Computed values

crystal; functional; remark; thermodynamic threshold energy at 0 K [eV]
As–O bond cleavage on electron attachment to gas-phase AsO giving O⁻ and neutral As; B2GP-PLYP-D3(BJ)//ωB97X-D3(BJ); not checked against measurements; 3.54
the gas-phase dissociative ionization e⁻ + SiFClI2 → SiFClI + I⁺ + 2 e⁻; ωB97M-V//ωB97X-D3(BJ); not checked against measurements; 13.39
electron-induced ion-pair dissociation of gaseous RhCl(CO)3 into CO⁺ and RhCl(CO)2⁻; PBE0-D3(BJ)//ωB97X-D3(BJ); not checked against measurements; 13.12
gas-phase dissociative electron attachment e⁻ + SeMe(NCO) → SeMe⁻ + NCO; B2GP-PLYP-D3(BJ)//ωB97X-D3(BJ); not checked against measurements; 1.03
gas-phase dissociative electron attachment e⁻ + Al(nBu)Cl2 → Al(nBu)Cl + Cl⁻; r2SCAN-D4//ωB97X-D3(BJ); not checked against measurements; 1.47
dissociative electron ionisation of isolated W(CO)2(NO) (products: W(CO)(NO), CO⁺, 2 e⁻); ωB97M-V//ωB97X-D3(BJ); not checked against measurements; 16.05
the gas-phase dissociative electron attachment e⁻ + InMe(NMe3) → In(NMe3) + CH3⁻; B2GP-PLYP-D3(BJ)//ωB97X-D3(BJ); not checked against measurements; 2.28
dissociative electron ionisation of isolated SnH(NH2)3 (products: SnH(NH2)2, NH2⁺, 2 e⁻); PBE0-D3(BJ)//ωB97X-D3(BJ); not checked against measurements; 14.09
Cl⁻ + CH2Br⁺ ion-pair channel of gas-phase CH2ClBr under electron impact; ωB97M-V//ωB97X-D3(BJ); not checked against measurements; 8.38
Ru(CO)3⁺ + N2 + 2e⁻ channel in electron ionization of gas-phase Ru(CO)3(N2); r2SCAN-D4//ωB97X-D3(BJ); not checked against measurements; 8.69
gas-phase dissociative electron attachment e⁻ + Si(OH)(OtBu)2 → Si(OH)(OtBu) + OtBu⁻; B2GP-PLYP-D3(BJ)//ωB97X-D3(BJ); not checked against measurements; 1.18
gas-phase ion-pair formation e⁻ + GeMe(OMe) → Ge(OMe)⁺ + CH3⁻ + e⁻; ωB97M-V//ωB97X-D3(BJ); not checked against measurements; 9.16
dipolar dissociation (DD) channel e⁻ + HfF2(OH)2 → [OH]⁻ + [HfF2(OH)]⁺ + e⁻ (gas phase); B2GP-PLYP-D3(BJ)//ωB97X-D3(BJ); not checked against measurements; 11.48
the gas-phase dissociative ionization e⁻ + cyclopentanone → C5H7O⁺ (SMILES O=C1[CH]CCC1) (rearranged) + H + 2 e⁻; r2SCAN-D4//ωB97X-D3(BJ); -; 11.33
gas-phase EI fragmentation pathway LaHCl2 + e⁻ → LaCl2 + H⁺ + 2e⁻; r2SCAN-D4//ωB97X-D3(BJ); not checked against measurements; 16.40
I⁺ + Ni + 2e⁻ channel in the electron ionization of gas-phase NiI; PBE0-D3(BJ)//ωB97X-D3(BJ); "not checked against measurements; includes a large, rough spin-orbit shift"; 13.21